{"formula": "a-SiO2 slab carrying 1.4 free OH per nm² of surface", "case": "etch step (*O)3SiF + HF(g) → (*O)2SiF2 + *OH (HF breaking the Si-O back bond), at the Si that starts bonded to F at 1.58, O at 1.63, O at 1.63 and O at 1.65 Å, whose 1.65 Å bond breaks, 1.45 nm² cell", "xc": "transition-state theory on rev-vdW-DF2//r2SCAN+rVV10", "remark": "r2SCAN+rVV10 missed its lab check on barriers; one patch of a glass that a learned potential made; one site of one small amorphous model; other bonds change too; the surface is metastable, as it has a lower form", "log10 of the forward rate per vacant site (s⁻¹) from the gas at a reactant partial pressure of 1 Torr and 25 °C": -8.8, "log10 of the forward rate per vacant site (s⁻¹) from the gas at a reactant partial pressure of 1 Torr and 250 °C": -4.0, "log10 of the forward rate per vacant site (s⁻¹) from the gas at a reactant partial pressure of 1 Torr and 600 °C": -1.4, "log10 of the rate constant in s⁻¹ for reaction from the adsorbed state at 25 °C": -7.9, "log10 of the rate constant in s⁻¹ for reaction from the adsorbed state at 250 °C": 0.7, "log10 of the rate constant in s⁻¹ for reaction from the adsorbed state at 600 °C": 5.3}
{"formula": "adsorbate-free GaAs(110)", "case": "etch step HF(g) → F (on 1 Ga) + H (on 1 As) (HF splitting its H-F bond, starting over Ga and As), 1.35 nm² cell", "xc": "transition-state theory on rev-vdW-DF2//r2SCAN+rVV10", "remark": "not checked against measurements", "log10 of the forward rate per vacant site (s⁻¹) from the gas at a reactant partial pressure of 1 Torr and 600 °C": 4.5, "log10 of the rate constant in s⁻¹ for reaction from the adsorbed state at 25 °C": 9.7, "log10 of the rate constant in s⁻¹ for reaction from the adsorbed state at 250 °C": 10.8, "log10 of the rate constant in s⁻¹ for reaction from the adsorbed state at 600 °C": 11.4}
{"formula": "Si(110), with one H on each top Si atom", "case": "reaction Si-H* + HfCl4 → Si-HfCl3* + HCl (ligand exchange on a hydrogen-ended surface), 1.25 nm² cell", "xc": "transition-state theory on rev-vdW-DF2//r2SCAN+rVV10", "remark": "not checked against measurements", "log10 of the rate in s⁻¹ per unoccupied site for gas-phase reactant at 1 Torr crossing the barrier at 100 °C": -22.0, "log10 of the rate in s⁻¹ per unoccupied site for gas-phase reactant at 1 Torr crossing the barrier at 200 °C": -17.0, "log10 of the rate in s⁻¹ per unoccupied site for gas-phase reactant at 1 Torr crossing the barrier at 300 °C": -13.6, "log10 of the rate in s⁻¹ per unoccupied site for gas-phase reactant at 1 Torr crossing the barrier at 400 °C": -11.3, "log10 of the rate constant in s⁻¹ from the adsorbed state at 100 °C": -14.6, "log10 of the rate constant in s⁻¹ from the adsorbed state at 200 °C": -8.7}
{"formula": "(100)-(2×1) Si0.5Ge0.5 with one H on each dimer atom", "case": "etch step (*Ge)2GeF2 + HF(g) → (*Ge)GeF3 + *GeH (HF breaking the Ge-Ge back bond; once the site has reacted with 1 HF), 1.22 nm² cell", "xc": "transition-state theory on rev-vdW-DF2//r2SCAN+rVV10", "remark": "r2SCAN+rVV10 missed its lab check on barriers; one random arrangement of the alloy", "base-10 logarithm of the forward rate per unoccupied site in s⁻¹, from the gas at 1 Torr, 25 °C": -18.5, "base-10 logarithm of the forward rate per unoccupied site in s⁻¹, from the gas at 1 Torr, 250 °C": -9.2, "base-10 logarithm of the forward rate per unoccupied site in s⁻¹, from the gas at 1 Torr, 600 °C": -4.2, "log10 of the rate constant (s⁻¹) from the adsorbed state at 25 °C": -15.0, "log10 of the rate constant (s⁻¹) from the adsorbed state at 250 °C": -3.2, "log10 of the rate constant (s⁻¹) from the adsorbed state at 600 °C": 3.2}
{"formula": "H-terminated Si(001)-(2×1) with one subsurface P atom directly below the reaction site", "case": "reaction SiCl2(g) + H* → SiHCl2* (insertion in a surface bond) at a surface Si atom, 2.36 nm² cell", "xc": "transition-state theory on HSE06-D3(BJ)//r2SCAN+rVV10", "remark": "not checked against measurements; a barrierless path may exist; its electronic state is in doubt; other bonds change too", "log10 of the rate in s⁻¹ per unoccupied site for gas-phase reactant at 1 Torr crossing the barrier at 600 °C": 4.5, "log10 of the rate in s⁻¹ per unoccupied site for gas-phase reactant at 1 Torr crossing the barrier at 800 °C": 4.0, "log10 of the rate in s⁻¹ per unoccupied site for gas-phase reactant at 1 Torr crossing the barrier at 1000 °C": 3.8}
{"formula": "otherwise hydrogen-terminated 4H-SiC(000-1) surface with steps one bilayer high", "case": "reaction N2(g) → N2* (addition to dangling bonds; one N atom bonds to each site) at two neighbouring atoms of a step's edge (bare Si and bare Si), 2.62 nm² cell", "xc": "transition-state theory on ωB97M-V//r2SCAN+rVV10", "remark": "r2SCAN+rVV10 missed its lab check on barriers; a spin crossing wasn't calculated; a structure isn't fully relaxed; its electronic state is in doubt", "log10 of the rate in s⁻¹ per unoccupied site for gas-phase reactant at 1 Torr crossing the barrier at 1100 °C": 2.7, "log10 of the rate in s⁻¹ per unoccupied site for gas-phase reactant at 1 Torr crossing the barrier at 1350 °C": 2.9, "log10 of the rate in s⁻¹ per unoccupied site for gas-phase reactant at 1 Torr crossing the barrier at 1600 °C": 3.1}
{"formula": "bare WC(0001), ending in W", "case": "etch step SF6(g) → 3 F (each on 1 W) + SF3 (near the surface, with no covalent bond to it), where the SF3 is held as a cation (SF6 breaking its S-F bond), 0.88 nm² cell", "xc": "transition-state theory on r2SCAN+rVV10", "remark": "not checked against measurements", "base-10 logarithm of the forward rate per unoccupied site in s⁻¹, from the gas at 1 Torr, 25 °C": 4.6, "base-10 logarithm of the forward rate per unoccupied site in s⁻¹, from the gas at 1 Torr, 250 °C": 3.9, "base-10 logarithm of the forward rate per unoccupied site in s⁻¹, from the gas at 1 Torr, 600 °C": 3.8, "log10 of the rate constant (s⁻¹) from the adsorbed state at 25 °C": 10.5, "log10 of the rate constant (s⁻¹) from the adsorbed state at 250 °C": 11.5, "log10 of the rate constant (s⁻¹) from the adsorbed state at 600 °C": 12.1}
{"formula": "Ge(110), with one H on each top Ge atom", "case": "etch step (*Ge)(*GeH)2GeH + HCl(g) → (*Ge)(*GeH)GeHCl + *GeH2 (HCl breaking the Ge-Ge chain bond), 1.36 nm² cell", "xc": "transition-state theory on HSE06-D3(BJ)//r2SCAN+rVV10 with a ωB97M-V cluster correction", "remark": "r2SCAN+rVV10 missed its lab check on barriers", "log10 of the forward rate per vacant site (s⁻¹) from the gas at a reactant partial pressure of 1 Torr and 25 °C": -30.4, "log10 of the forward rate per vacant site (s⁻¹) from the gas at a reactant partial pressure of 1 Torr and 250 °C": -15.8, "log10 of the forward rate per vacant site (s⁻¹) from the gas at a reactant partial pressure of 1 Torr and 600 °C": -7.9, "log10 of the rate constant in s⁻¹ for reaction from the adsorbed state at 25 °C": -23.4}
{"formula": "ZnO(10-10) (wurtzite, P6_3mc, bare surface)", "case": "ligand transfer O* + CCl4 → O-CCl3* + Cl*, which hands Cl to a top Zn atom (originally bonded to 3 O), 1.34 nm² cell", "xc": "transition-state theory on HSE06-D3(BJ)//r2SCAN+rVV10", "remark": "not checked against measurements", "base-10 logarithm of the forward rate per unoccupied site in s⁻¹, from the gas at 1 Torr, 150 °C": -2.6, "base-10 logarithm of the forward rate per unoccupied site in s⁻¹, from the gas at 1 Torr, 250 °C": -1.7, "base-10 logarithm of the forward rate per unoccupied site in s⁻¹, from the gas at 1 Torr, 350 °C": -1.0, "log10 of the rate constant (s⁻¹) from the adsorbed state at 150 °C": -0.2, "log10 of the rate constant (s⁻¹) from the adsorbed state at 250 °C": 2.3, "log10 of the rate constant (s⁻¹) from the adsorbed state at 350 °C": 4.0}
{"formula": "β-Si3N4(0001) with 6.0 NH2 and 6.0 NH per nm²", "case": "reaction N-H* + Si2Cl6 → N-SiCl3* + SiHCl3 (first ligand exchange; SiCl3 = trichlorosilyl), 1.50 nm² cell", "xc": "transition-state theory on RPBE//r2SCAN+rVV10", "remark": "r2SCAN+rVV10 missed its lab check on barriers; a higher saddle may lie on the way", "log10 of the rate in s⁻¹ per unoccupied site for gas-phase reactant at 1 Torr crossing the barrier at 100 °C": -28.9, "log10 of the rate in s⁻¹ per unoccupied site for gas-phase reactant at 1 Torr crossing the barrier at 200 °C": -22.8, "log10 of the rate in s⁻¹ per unoccupied site for gas-phase reactant at 1 Torr crossing the barrier at 300 °C": -18.9, "log10 of the rate in s⁻¹ per unoccupied site for gas-phase reactant at 1 Torr crossing the barrier at 400 °C": -16.0}
{"formula": "otherwise H-covered Si(001)-2×1, with one Sb atom just under the site", "case": "reaction Si2H6(g) → SiH3* + SiH3* (dissociative adsorption) at the two atoms of one dimer (bare Si and bare Si), 2.36 nm² cell", "xc": "transition-state theory on HSE06-D3(BJ)//r2SCAN+rVV10", "remark": "r2SCAN+rVV10 missed its lab check on barriers; a lower path may exist", "log10 of the rate in s⁻¹ per unoccupied site for gas-phase reactant at 1 Torr crossing the barrier at 400 °C": -5.4, "log10 of the rate in s⁻¹ per unoccupied site for gas-phase reactant at 1 Torr crossing the barrier at 600 °C": -3.7, "log10 of the rate in s⁻¹ per unoccupied site for gas-phase reactant at 1 Torr crossing the barrier at 800 °C": -2.5, "log10 of the rate in s⁻¹ per unoccupied site for gas-phase reactant at 1 Torr crossing the barrier at 1000 °C": -1.7, "log10 of the rate constant in s⁻¹ from the adsorbed state at 400 °C": 0.6, "log10 of the rate constant in s⁻¹ from the adsorbed state at 600 °C": 3.2}
{"formula": "α-AlF3(01-12) at its sixfold-coordinated site", "case": "ligand transfer F* + BCl3 → Cl* + BFCl2, which hands Cl to a top Al atom (originally bonded to 6 F), 1.92 nm² cell", "xc": "transition-state theory on ωB97M-V//r2SCAN+rVV10", "remark": "r2SCAN+rVV10 missed its lab check on barriers; a lower path may exist", "base-10 logarithm of the forward rate per unoccupied site in s⁻¹, from the gas at 1 Torr, 150 °C": 2.4, "base-10 logarithm of the forward rate per unoccupied site in s⁻¹, from the gas at 1 Torr, 250 °C": 2.0, "base-10 logarithm of the forward rate per unoccupied site in s⁻¹, from the gas at 1 Torr, 350 °C": 1.7}
{"formula": "H/GaN(0001)", "case": "reaction CH3(g) + H* → CH4(g) (abstraction by a radical) at a surface Ga atom, H on three top atoms in four, 1.05 nm² cell", "xc": "transition-state theory on HSE06-D3(BJ)//r2SCAN+rVV10", "remark": "r2SCAN+rVV10 missed its lab check on barriers", "log10 of the rate in s⁻¹ per unoccupied site for gas-phase reactant at 1 Torr crossing the barrier at 700 °C": 3.0, "log10 of the rate in s⁻¹ per unoccupied site for gas-phase reactant at 1 Torr crossing the barrier at 900 °C": 3.0, "log10 of the rate in s⁻¹ per unoccupied site for gas-phase reactant at 1 Torr crossing the barrier at 1100 °C": 3.1, "log10 of the rate constant in s⁻¹ from the adsorbed state at 700 °C": 9.2, "log10 of the rate constant in s⁻¹ from the adsorbed state at 900 °C": 9.8, "log10 of the rate constant in s⁻¹ from the adsorbed state at 1100 °C": 10.3}